Simulation summary

According to PET-OMAD-S (machine-learned potential), CaTi2WO8 in C2/m (remark: doubtful: it relaxed to a cell whose proportions differ from the given one's by over 8%) has a lowest q = 0 optical phonon frequency ν_opt (minus sign if imaginary) of -50.68 1/cm.
According to SevenNet-l3i5 (machine-learned potential), InGa2As2Sb in I-4m2 has a lowest q = 0 optical phonon frequency ν_opt (minus sign if imaginary) of 53.90 1/cm.
According to PET-OMat-S (machine-learned potential), HfZr2NbN4 in R-3m has a lowest q = 0 optical phonon frequency ν_opt (minus sign if imaginary) of 99.60 1/cm.
According to DFT-PBEsol, BaPt2Zn2 in I4/mmm has a lowest q = 0 optical phonon frequency ν_opt (minus sign if imaginary) of 60.72 1/cm.
According to SevenNet-l3i5 (machine-learned potential), V11Cr in Cmmm has a lowest q = 0 optical phonon frequency ν_opt (minus sign if imaginary) of 96.66 1/cm.
At the DFT-PBEsol level, Sr2Cu in C2/m shows a lowest q = 0 optical phonon frequency ν_opt (minus sign if imaginary) of 56.61 1/cm.
According to SevenNet-0 (machine-learned potential), In5P4Sb in Cm has a lowest q = 0 optical phonon frequency ν_opt (minus sign if imaginary) of 47.74 1/cm.
According to DFT-PBEsol, ScTi2N2 in Immm has a lowest q = 0 optical phonon frequency ν_opt (minus sign if imaginary) of 238.2 1/cm.
According to DFT-PBEsol, YRhPdIn in F-43m has a lowest q = 0 optical phonon frequency ν_opt (minus sign if imaginary) of 101.9 1/cm.
According to WC, CaHgI2 in R-3m (remark: doubtful: it relaxed to a cell whose proportions differ from the given one's by over 8%) has a lowest q = 0 optical phonon frequency ν_opt (minus sign if imaginary) of 25.67 1/cm.
At the DFT-PBEsol level, SrIn2I4 in C2/m shows a lowest q = 0 optical phonon frequency ν_opt (minus sign if imaginary) of 26.93 1/cm.
According to MEAM (force field), MnNi5 in P-62m has a lowest q = 0 optical phonon frequency ν_opt (minus sign if imaginary) of 146.6 1/cm.
At the DFT (r2SCAN) level, Bi3SbTe6 in P2_1/m shows a lowest q = 0 optical phonon frequency ν_opt (minus sign if imaginary) of 14.03 1/cm.
At the DFT-PBEsol level, Co3NiCu2 in P-6m2 shows a lowest q = 0 optical phonon frequency ν_opt (minus sign if imaginary) of 64.73 1/cm.
According to DFT-PBEsol, Sc2BiSe in R3m has a lowest q = 0 optical phonon frequency ν_opt (minus sign if imaginary) of 98.24 1/cm.
At the DFT-PBEsol level, In5NP4 in R3m shows a lowest q = 0 optical phonon frequency ν_opt (minus sign if imaginary) of 36.29 1/cm.
At the DFT-PBEsol level, CsVSe3 in C222_1 shows a lowest q = 0 optical phonon frequency ν_opt (minus sign if imaginary) of 41.10 1/cm.
At the DFT-PBEsol level, Zr3ZnO in Cmcm shows a lowest q = 0 optical phonon frequency ν_opt (minus sign if imaginary) of 100.6 1/cm.
At the PET-OMat-S (machine-learned potential) level, Fe2Rh6B in Fm-3m shows a lowest q = 0 optical phonon frequency ν_opt (minus sign if imaginary) of 58.28 1/cm.
According to PET-OMAD-S (machine-learned potential), Y2Sc2Ge2N in I4/mmm has a lowest q = 0 optical phonon frequency ν_opt (minus sign if imaginary) of 103.3 1/cm.
At the DFT-PBEsol level, BaRh2Sb in R-3m shows a lowest q = 0 optical phonon frequency ν_opt (minus sign if imaginary) of 57.40 1/cm.
At the MACE-MPA-0 (machine-learned potential) level, BeHg2Te3 in Cmc2_1 shows a lowest q = 0 optical phonon frequency ν_opt (minus sign if imaginary) of 26.38 1/cm.
At the PET-OMAD-S (machine-learned potential) level, TiW8 in I4/mmm shows a lowest q = 0 optical phonon frequency ν_opt (minus sign if imaginary) of 112.0 1/cm.
According to MACE-MPA-0 (machine-learned potential), ScRhPtIn in I-4m2 has a lowest q = 0 optical phonon frequency ν_opt (minus sign if imaginary) of 99.38 1/cm.